First-principles data

## reaction (CH3)2NNH2* → N(CH3)2* + NH2* on Ru(0001) precovered with 3.1 Me-amd per nm², 1.59 nm² cell, Me-amd: N,N'-dimethylacetamidinate
optB88-vdW//rev-vdW-DF2 results
remark: the same calculation in rev-vdW-DF2 missed its lab check on clean surfaces' barriers; the barrier may be too high, as the path starts above the reactants' lowest state
activation barrier from the adsorbed reactant: 0.95 eV
energy of the transition state relative to the gas-phase reactant: 0.51 eV

## the reaction Ir(chd)* → Ir* + chd* on Ir(100), chd: 1,3-cyclohexadiene
r2SCAN+rVV10//rev-vdW-DF2 results
remark: the same calculation in rev-vdW-DF2 missed its lab check; the barrier may be too low, as DFT didn't follow the whole path; the saddle is mainly another motion than the bond's breaking
activation barrier from the adsorbed reactant: 1.19 eV